First-principles data

When Mo(NMe2)4 adsorbed on bare Cu2O(111) (coverage 0.81 per nm², intact) is calculated with RPBE-D3//r2SCAN+rVV10 (remark: not checked against measurements; partly dissociated, with a bond stretched by over 18%), the binding energy to the surface (negative if bound) is -3.53 eV.

When CF2/O-terminated TiN(111), the O filling every site of the would-be next N layer (coverage 1.08 per nm², intact) is calculated with r2SCAN+rVV10 (remark: not checked against measurements; an idealized termination), the binding energy to the surface (negative if bound) is -0.83 eV.